crystal & symmetry & system & theory & remark & highest zone-center phonon frequency [cm-1] \\
\hline
ScAlN2 & P-4m2 & -1.6% biaxial strain in the (001) plane & GGA-PBEsol & without LO-TO splitting & 676 \\